First-principles data

At the DFT (r2SCAN) level, trigonal Nb4P2N3 (space group #164) shows an average volume per atom of 12 Å³ per atom.
At the DFT (r2SCAN) level, zircon-type VLuO4 shows a shear modulus of elasticity of 58 GPa and a Young's modulus E of 155 GPa.